formula & space group & theory & bulk modulus [GPa] \\
\hline
SrBaSi$_2$N$_4$ & Pbcm, #57 & r2SCAN+rVV10 & 113 \\
USbO$_5$ & C2/c, #15 & r2SCAN+U & 189 \\
Hf3TiWC4 & Cm & r2SCAN meta-GGA & 227 \\
Lu2Fe3O7 & Pnnm & r2SCAN meta-GGA & 162 \\
ScLi$_2$CsO$_3$ & Ama2, #40 & r2SCAN meta-GGA & 57 \\
Zr$_2$La$_2$O$_5$SeS & Cmcm, #63 & r2SCAN meta-GGA & 118 \\
MgLiSb & P4$_2$/mmc, #131 & r2SCAN+rVV10 & 40 \\
V$_{15}$N$_{16}$ & P$\bar{6}$m2, #187 & r2SCAN meta-GGA & 350 \\